PBE+D3 run on GaIn₂SeS₃ (space group No. 156) finished: density of states within about 0.2 eV of the Fermi level = 0.426 states/eV per atom